Calculated properties

Crystal, Symmetry, System, experiment, Theory, Remark, Surface energy [J m-2]
rhombohedral Ca2N (calcium subnitride), R-3m, "(11-20) surface, thickness t = 5.3 Å", -, DFT-LDA, doubtful: it includes the strain energy of another functional's geometry, 1.00
cubic W (wolfram), Im-3m, "(111) surface, thickness t = 22.8 Å", W (Im-3m): mean surface energy = 2.9 J/m² (crystal-vapour), EAM (force field), -, 3.33